Computed values

compound  case  theory  remark  reaction enthalpy at 298 K [eV]
reaction RuH2(PF3)4(g) + SiH3CH3(g) → RuSi(s) + 4 PF3(g) + 2 H2(g) + CH4(g)  -  ωB97M-V with measured sublimation enthalpies and rev-vdW-DF2's formation energy of the solid  this method missed its lab check  0.38
reaction Ru(dmpd)2(g) + 7 N2H4(g) → Ru(s) + 14 HCN(g) + 18 H2(g)  dmpd: 2,4-dimethylpentadienyl  ωB97M-V with measured sublimation enthalpies  this method missed its lab check  12.32
reaction MoOF4(g) + 3 CO(g) → Mo(s) + 2 CF2O(g) + CO2(g)  -  CCSD(T) with measured sublimation enthalpies  -  0.29
the reaction Rh(acac)(CO)2(g) + 27/2 H2O2(g) → Rh(s) + 7 CO2(g) + 17 H2O(g)  acac: acetylacetonate  ωB97M(2) with measured sublimation enthalpies  the same calculation in ωB97M-V missed its lab check  -45.36
reaction WCl6(g) + 2 SiCl4(g) + 7 H2(g) → WSi2(s) + 14 HCl(g)  -  ωB97M(2) with measured sublimation enthalpies and rev-vdW-DF2's formation energy of the solid  the same calculation in ωB97M-V missed its lab check  5.19
reaction 8 AlH3(N(CH3)3)(g) + TaBr5(g) → Al3Ta(s) + 5 AlH2Br(g) + 8 N(CH3)3(g) + 7 H2(g)  -  ωB97M(2) with measured sublimation enthalpies and rev-vdW-DF2's formation energy of the solid  the same calculation in ωB97M-V missed its lab check  2.38
reaction Ir(CH2CHCHCH2)Cp(g) + 9 (CH3)2NNH2(g) → Ir(s) + 9 CH3NCH2(g) + 9 HCN(g) + 29/2 H2(g)  -  ωB97M-V with measured sublimation enthalpies  this method missed its lab check  11.10
the reaction 4 IrF6(g) + 11 SiH3CH3(g) → Ir4Si5(s) + 6 SiF4(g) + 11 H2(g) + 11 CH4(g)  -  ωB97M(2) with measured sublimation enthalpies and rev-vdW-DF2's formation energy of the solid  the same calculation in ωB97M-V missed its lab check  -69.09
reaction 3 Ir(CH2CHCH2)(CO)3(g) + 10 SiH3Cl(g) → Ir3Si5(s) + 3 CH3CHCH2(g) + 5 SiCl2(g) + 9 CO(g) + 27/2 H2(g)  -  ωB97M-V with measured sublimation enthalpies and rev-vdW-DF2's formation energy of the solid  this method missed its lab check  2.85
the reaction NiCp2(g) + 2 SiH3Cl(g) → NiSi(s) + 2 CpH(g) + SiCl2(g) + 2 H2(g)  -  CCSD(T) with measured sublimation enthalpies and rev-vdW-DF2's formation energy of the solid  -  0.05
reaction CoH(PF3)4(g) + 2 SiH2I2(g) → CoSi(s) + SiI4(g) + 4 PF3(g) + 5/2 H2(g)  -  ωB97M-V with measured sublimation enthalpies and rev-vdW-DF2's formation energy of the solid  this method missed its lab check  -0.50
reaction TaCp(CO)4(g) + 2/3 Si3H8(g) → TaSi2(s) + 5/2 C2H4(g) + 4 CO(g) + 1/6 H2(g)  -  CCSD(T) with measured sublimation enthalpies and rev-vdW-DF2's formation energy of the solid  -  0.17
reaction 7/6 [Al(N(CH3)2)3]2(g) + TiCl4(g) → TiAl(s) + 4/3 AlCl3(g) + 7/2 HN(CH3)2(g) + 7/2 CH3NCH2(g)  -  ωB97M(2) with measured sublimation enthalpies and rev-vdW-DF2's formation energy of the solid  the same calculation in ωB97M-V missed its lab check  7.60
the reaction Nb(N(CH3)2)5(g) + 2 SiH3N(CH3)2(g) → NbSi2(s) + 7 CH3NCH2(g) + 13/2 H2(g)  -  ωB97M(2) with measured sublimation enthalpies and rev-vdW-DF2's formation energy of the solid  the same calculation in ωB97M-V missed its lab check  6.38
reaction 2 NiCp(NO)(g) + 2 SiHCl3(g) + H2(g) → Ni2Si(s) + SiCl4(g) + 2 CpH(g) + 2 NO(g) + 2 HCl(g)  -  ωB97M-V with measured sublimation enthalpies and rev-vdW-DF2's formation energy of the solid  this method missed its lab check  -1.25
the reaction 2 Ru(CO)5(g) + 3/2 Si2H6(g) → Ru2Si3(s) + 10 CO(g) + 9/2 H2(g)  -  ωB97M-V with measured sublimation enthalpies and rev-vdW-DF2's formation energy of the solid  this method missed its lab check  -0.93
reaction Ti(N(CH3)2)4(g) + 7 AlH3(N(CH3)3)(g) → Al3Ti(s) + 4 AlH2(N(CH3)2)(g) + 7 N(CH3)3(g) + 13/2 H2(g)  -  ωB97M-V with measured sublimation enthalpies and rev-vdW-DF2's formation energy of the solid  this method missed its lab check  1.96
reaction 3 RhCp(CO)2(g) + 4 SiH3N(CH3)2(g) → Rh3Si4(s) + 3 CpH(g) + 4 CH3NCH2(g) + 6 CO(g) + 13/2 H2(g)  -  ωB97M(2) with measured sublimation enthalpies and rev-vdW-DF2's formation energy of the solid  the same calculation in ωB97M-V missed its lab check  3.13
the reaction MoCl4(g) + 4 SiH4(g) → MoSi2(s) + 2 SiCl2(g) + 8 H2(g)  -  ωB97M-V with measured sublimation enthalpies and rev-vdW-DF2's formation energy of the solid  this method missed its lab check  -2.59
Pt(PF$_3$)$_4$(g) → Pt(s) + 4 PF$_3$(g)  -  CCSD(T) with measured sublimation enthalpies  -  1.70
deposition of TiSi$_2$(s) from TiBr$_4$(g) and 6 SiH$_4$(g), releasing 4 SiH$_3$Br(g) and 6 H$_2$(g)  -  ωB97M(2) with measured sublimation enthalpies and rev-vdW-DF2's formation energy of the solid  the same calculation in ωB97M-V missed its lab check  -0.62
reaction IrH(PF3)4(g) + 5 AlH3(N(CH3)3)(g) → IrAl(s) + 4 AlF3(g) + 5 N(CH3)3(g) + 2 H2(g) + 4 PH3(g)  -  CCSD(T) with measured sublimation enthalpies and rev-vdW-DF2's formation energy of the solid  -  -9.10
the reaction Ni(Me-amd)2(g) + 5 AlH3(N(CH3)3)(g) → NiAl3(s) + 2 AlH2(Me-amd)(g) + 5 N(CH3)3(g) + 11/2 H2(g)  Me-amd: N,N'-dimethylacetamidinate  ωB97M(2) with measured sublimation enthalpies and rev-vdW-DF2's formation energy of the solid  the same calculation in ωB97M-V missed its lab check  -2.61
the reaction 11 Al(C2H5)3(g) + 2 Ta(CH3)3Cl2(g) → Ta2Al(s) + 6 Al(C2H5)2(CH3)(g) + 4 Al(C2H5)2Cl(g) + 13/2 C2H4(g) + 13/2 C2H6(g)  -  CCSD(T) with measured sublimation enthalpies and rev-vdW-DF2's formation energy of the solid  -  -3.53